First-principles data

| compound | system | theory | remark | ΔE_centroid(O K-edge), defect minus pristine at the same atom, mean of 5 sites bonded to 3 In [eV] | mean O K-edge XAS centroid shift for the 9 sites bonded to 1 In and 1 Ga, relative to the same atom in the defect-free structure [eV] |
|---|---|---|---|---|---|
| a-In-Ga-O (cation ratio In:Ga = 1:1) | hydroxyl's O at interstitial H (charge +1) | r²SCAN with half a core hole | such values missed their lab check; a learned potential made the glass; some sites include a lasting rearrangement of the glass | 1.51 | 1.55 |